DFT (r2SCAN) gives cubic ordered CoGa0.5Al0.5 (space group Fm-3m, #225) a per-axis rms displacement of Co atoms from equilibrium at 0 K of 0.038 Å, a per-axis rms displacement of Ga atoms from equilibrium at 0 K of 0.037 Å and a per-axis rms displacement of Al atoms from equilibrium at 0 K of 0.046 Å.
DFT (r2SCAN) gives Sr3Ge2B6O16 (space group P-1) a per-axis rms displacement of Sr atoms from equilibrium at 0 K of 0.041 Å, a per-axis rms displacement of Ge atoms from equilibrium at 0 K of 0.035 Å, a per-axis rms displacement of B atoms from equilibrium at 0 K of 0.051 Å and a per-axis rms displacement of O atoms from equilibrium at 0 K of 0.056 Å.
DFT (r2SCAN) predicts that cubic Al20Cr2Ca (space group Fd-3m, #227) has a per-axis rms displacement of Ca atoms from equilibrium at 0 K of 0.049 Å, a per-axis rms displacement of Cr atoms from equilibrium at 0 K of 0.040 Å and a per-axis rms displacement of Al atoms from equilibrium at 0 K of 0.055 Å.
r2SCAN+U predicts that ZnCoF4 (space group P21/c) has a per-axis rms displacement of Zn atoms from equilibrium at 0 K of 0.042 Å, a per-axis rms displacement of Co atoms from equilibrium at 0 K of 0.041 Å and a per-axis rms displacement of F atoms from equilibrium at 0 K of 0.063 Å.
r2SCAN+rVV10 gives 2H-MoSe2 a per-axis rms displacement of Mo atoms from equilibrium at 0 K of 0.032 Å and a per-axis rms displacement of Se atoms from equilibrium at 0 K of 0.037 Å.
DFT (r2SCAN) gives Ca3In2P4 (space group Pnnm) a per-axis rms displacement of Ca atoms from equilibrium at 0 K of 0.055 Å, a per-axis rms displacement of In atoms from equilibrium at 0 K of 0.039 Å and a per-axis rms displacement of P atoms from equilibrium at 0 K of 0.052 Å.
r2SCAN+U gives monoclinic FeMgP4O12 (space group C2/c, #15) a per-axis rms displacement of Mg atoms from equilibrium at 0 K of 0.051 Å, a per-axis rms displacement of Fe atoms from equilibrium at 0 K of 0.042 Å, a per-axis rms displacement of P atoms from equilibrium at 0 K of 0.041 Å and a per-axis rms displacement of O atoms from equilibrium at 0 K of 0.060 Å.
DFT (r2SCAN) predicts that Be2GeSiAs4 (space group I-4) has a per-axis rms displacement of Be atoms from equilibrium at 0 K of 0.066 Å, a per-axis rms displacement of Ge atoms from equilibrium at 0 K of 0.039 Å, a per-axis rms displacement of Si atoms from equilibrium at 0 K of 0.047 Å and a per-axis rms displacement of As atoms from equilibrium at 0 K of 0.039 Å.
r2SCAN+rVV10 predicts that monoclinic CaLi2Br4 (space group C2/m, #12) has a per-axis rms displacement of Li atoms from equilibrium at 0 K of 0.102 Å, a per-axis rms displacement of Ca atoms from equilibrium at 0 K of 0.058 Å and a per-axis rms displacement of Br atoms from equilibrium at 0 K of 0.056 Å.
DFT (r2SCAN) predicts that BaSc2(P2O7)2 (space group P-1) has a per-axis rms displacement of Ba atoms from equilibrium at 0 K of 0.044 Å, a per-axis rms displacement of Sc atoms from equilibrium at 0 K of 0.041 Å, a per-axis rms displacement of P atoms from equilibrium at 0 K of 0.041 Å and a per-axis rms displacement of O atoms from equilibrium at 0 K of 0.059 Å.
DFT (r2SCAN) gives syngenite (K2Ca(SO4)2·H2O) a per-axis rms displacement of K atoms from equilibrium at 0 K of 0.064 Å, a per-axis rms displacement of Ca atoms from equilibrium at 0 K of 0.051 Å, a per-axis rms displacement of H atoms from equilibrium at 0 K of 0.138 Å, a per-axis rms displacement of S atoms from equilibrium at 0 K of 0.046 Å and a per-axis rms displacement of O atoms from equilibrium at 0 K of 0.069 Å.
DFT (r2SCAN) predicts that rhombohedral AuNi3Si6 (space group R-3m, #166) has a per-axis rms displacement of Ni atoms from equilibrium at 0 K of 0.038 Å, a per-axis rms displacement of Au atoms from equilibrium at 0 K of 0.038 Å and a per-axis rms displacement of Si atoms from equilibrium at 0 K of 0.047 Å.
r2SCAN+rVV10 predicts that SrLaAgTe2Se (space group Cmcm) has a per-axis rms displacement of Ag atoms from equilibrium at 0 K of 0.047 Å, a per-axis rms displacement of Sr atoms from equilibrium at 0 K of 0.049 Å, a per-axis rms displacement of La atoms from equilibrium at 0 K of 0.037 Å, a per-axis rms displacement of Te atoms from equilibrium at 0 K of 0.040 Å and a per-axis rms displacement of Se atoms from equilibrium at 0 K of 0.044 Å.
DFT (r2SCAN) predicts that perovskite NaSbO3 has a per-axis rms displacement of Na atoms from equilibrium at 0 K of 0.061 Å, a per-axis rms displacement of Sb atoms from equilibrium at 0 K of 0.027 Å and a per-axis rms displacement of O atoms from equilibrium at 0 K of 0.056 Å.
r2SCAN+U gives V2O3F (space group Amm2) a per-axis rms displacement of V atoms from equilibrium at 0 K of 0.037 Å, a per-axis rms displacement of O atoms from equilibrium at 0 K of 0.054 Å and a per-axis rms displacement of F atoms from equilibrium at 0 K of 0.057 Å.
DFT (r2SCAN) gives hexagonal Sn3Pd2NiLa3 (space group P-62m, #189) a per-axis rms displacement of La atoms from equilibrium at 0 K of 0.036 Å, a per-axis rms displacement of Ni atoms from equilibrium at 0 K of 0.049 Å, a per-axis rms displacement of Pd atoms from equilibrium at 0 K of 0.044 Å and a per-axis rms displacement of Sn atoms from equilibrium at 0 K of 0.037 Å.
DFT (r2SCAN) predicts that hexagonal PbAl5Ba5 (space group P-6m2, #187) has a per-axis rms displacement of Ba atoms from equilibrium at 0 K of 0.045 Å, a per-axis rms displacement of Al atoms from equilibrium at 0 K of 0.060 Å and a per-axis rms displacement of Pb atoms from equilibrium at 0 K of 0.042 Å.
DFT (r2SCAN) gives tetragonal Cs3TaO8 (space group I-42m, #121) a per-axis rms displacement of Cs atoms from equilibrium at 0 K of 0.050 Å, a per-axis rms displacement of Ta atoms from equilibrium at 0 K of 0.034 Å and a per-axis rms displacement of O atoms from equilibrium at 0 K of 0.069 Å.
DFT (r2SCAN) gives monoclinic KH3FPO4 (space group P21/c, #14) a per-axis rms displacement of K atoms from equilibrium at 0 K of 0.067 Å, a per-axis rms displacement of H atoms from equilibrium at 0 K of 0.128 Å, a per-axis rms displacement of P atoms from equilibrium at 0 K of 0.051 Å, a per-axis rms displacement of O atoms from equilibrium at 0 K of 0.070 Å and a per-axis rms displacement of F atoms from equilibrium at 0 K of 0.089 Å.
DFT (r2SCAN) gives GaZr4N3 (space group P63/mmc) a per-axis rms displacement of Ga atoms from equilibrium at 0 K of 0.047 Å, a per-axis rms displacement of Zr atoms from equilibrium at 0 K of 0.032 Å and a per-axis rms displacement of N atoms from equilibrium at 0 K of 0.051 Å.
r2SCAN+rVV10 predicts that rhombohedral WTe2 (space group R3m, #160) has a per-axis rms displacement of W atoms from equilibrium at 0 K of 0.030 Å and a per-axis rms displacement of Te atoms from equilibrium at 0 K of 0.034 Å.
DFT (r2SCAN) predicts that tetragonal Bi4Ni4Ti3 (space group I-42m, #121) has a per-axis rms displacement of Ti atoms from equilibrium at 0 K of 0.042 Å, a per-axis rms displacement of Ni atoms from equilibrium at 0 K of 0.041 Å and a per-axis rms displacement of Bi atoms from equilibrium at 0 K of 0.030 Å.
DFT (r2SCAN) gives CaNb2O3(PO4)2 (space group C2/c) a per-axis rms displacement of Ca atoms from equilibrium at 0 K of 0.050 Å, a per-axis rms displacement of Nb atoms from equilibrium at 0 K of 0.033 Å, a per-axis rms displacement of P atoms from equilibrium at 0 K of 0.039 Å and a per-axis rms displacement of O atoms from equilibrium at 0 K of 0.060 Å.
DFT (r2SCAN) gives orthorhombic MgBaF4 (space group Cmc21, #36) a per-axis rms displacement of Ba atoms from equilibrium at 0 K of 0.040 Å, a per-axis rms displacement of Mg atoms from equilibrium at 0 K of 0.050 Å and a per-axis rms displacement of F atoms from equilibrium at 0 K of 0.066 Å.
DFT (r2SCAN) predicts that cubic GaPtLi2 (space group F-43m, #216) has a per-axis rms displacement of Li atoms from equilibrium at 0 K of 0.086 Å, a per-axis rms displacement of Pt atoms from equilibrium at 0 K of 0.034 Å and a per-axis rms displacement of Ga atoms from equilibrium at 0 K of 0.044 Å.
DFT (r2SCAN) predicts that cubic Cr4GaMnS8 (space group F-43m, #216) has a per-axis rms displacement of Mn atoms from equilibrium at 0 K of 0.046 Å, a per-axis rms displacement of Ga atoms from equilibrium at 0 K of 0.042 Å, a per-axis rms displacement of Cr atoms from equilibrium at 0 K of 0.042 Å and a per-axis rms displacement of S atoms from equilibrium at 0 K of 0.049 Å.
DFT (r2SCAN) predicts that orthorhombic PdAg2O2 (space group Immm, #71) has a per-axis rms displacement of Ag atoms from equilibrium at 0 K of 0.047 Å, a per-axis rms displacement of Pd atoms from equilibrium at 0 K of 0.037 Å and a per-axis rms displacement of O atoms from equilibrium at 0 K of 0.061 Å.
DFT (r2SCAN) predicts that tetragonal ordered Ba0.25Sr2.75AlO4F (space group P422, #89) has a per-axis rms displacement of Ba atoms from equilibrium at 0 K of 0.036 Å, a per-axis rms displacement of Sr atoms from equilibrium at 0 K of 0.040 Å, a per-axis rms displacement of Al atoms from equilibrium at 0 K of 0.043 Å, a per-axis rms displacement of O atoms from equilibrium at 0 K of 0.062 Å and a per-axis rms displacement of F atoms from equilibrium at 0 K of 0.064 Å.
DFT (r2SCAN) gives monoclinic Y4CaS7 (space group Cm, #8) a per-axis rms displacement of Ca atoms from equilibrium at 0 K of 0.050 Å, a per-axis rms displacement of Y atoms from equilibrium at 0 K of 0.042 Å and a per-axis rms displacement of S atoms from equilibrium at 0 K of 0.054 Å.
r2SCAN+rVV10 predicts that orthorhombic CuGd2RbSe4 (space group Cmcm, #63) has a per-axis rms displacement of Rb atoms from equilibrium at 0 K of 0.050 Å, a per-axis rms displacement of Gd atoms from equilibrium at 0 K of 0.036 Å, a per-axis rms displacement of Cu atoms from equilibrium at 0 K of 0.052 Å and a per-axis rms displacement of Se atoms from equilibrium at 0 K of 0.043 Å.
r2SCAN+rVV10 predicts that Rb2CuBr3 (space group Pnma) has a per-axis rms displacement of Rb atoms from equilibrium at 0 K of 0.055 Å, a per-axis rms displacement of Cu atoms from equilibrium at 0 K of 0.061 Å and a per-axis rms displacement of Br atoms from equilibrium at 0 K of 0.053 Å.
r2SCAN+U gives trigonal CoYTeO6 (space group P-31c, #163) a per-axis rms displacement of Y atoms from equilibrium at 0 K of 0.036 Å, a per-axis rms displacement of Co atoms from equilibrium at 0 K of 0.033 Å, a per-axis rms displacement of Te atoms from equilibrium at 0 K of 0.028 Å and a per-axis rms displacement of O atoms from equilibrium at 0 K of 0.052 Å.